DFT results

Task: estimate the DFT (LDA) result for B5NPAs3 (space group Imm2).
Answer: theoretical energy band gap 0.4 eV

Q: What does DFT (LDA) give for V5NiSi2 (space group P-4m2)?
A: The DOS near EF (about ±0.2 eV) is 1.098 states/eV per atom.

Q: What does DFT (r2SCAN) give for ScMgS2 (space group R-3m)?
A: The theoretical energy band gap is 0.0 eV.

Q: What does hybrid DFT (HSE06) give for ZnGeO3 (space group Amm2)?
A: The theoretical energy band gap is 3.4 eV.

Task: estimate the WC result for Hf3ScC2Te2 (space group P3m1).
Answer: DOS near EF (about ±0.2 eV) 0.318 states/eV per atom

Q: What does PBEsol+DMFT give for Hf4Cr3C2N5 (space group R3m)?
A: The largest screened d-shell local moment in the paramagnetic phase is 2.652 μ_B and the highest instantaneous on-site magnetic moment of the d electrons is 3.029 μ_B.

Q: What does hybrid DFT (HSE06) give for perovskite TaKO3 (shear strain of +2.25% between the [110] and [001] directions)?
A: The theoretical energy band gap is 3.5 eV.
When unstrained TaKO3 (perovskite, Pm-3m) is measured, the band gap is 3.5 eV (approximate).

Task: estimate the rev-vdW-DF2 result for Sb8Se5STe6 (space group Cm).
Answer: mean atomic volume 30 A^3/atom

Task: estimate the r2SCAN+rVV10 result for ZrPt2S4Se2 (space group P3m1).
Answer: conduction-band effective mass 0.54 m_0

Task: estimate the hybrid DFT (HSE06) result for Pb3Sb2O8 (space group C2/m) (+3% (001) biaxial strain, out-of-plane dimension fixed).
Answer: theoretical direct gap Eg,dir 3.442 eV

Task: estimate the DFT (r2SCAN) result for Pb2Sn2SSe3 (space group P3m1).
Answer: hole effective mass (harmonic mean over directions) 0.564 m_0

Q: What does hybrid DFT (HSE06) give for Au5CaSi2 (space group Immm) (-1% uniaxial deformation along [010])?
A: The theoretical energy band gap is 0.0 eV.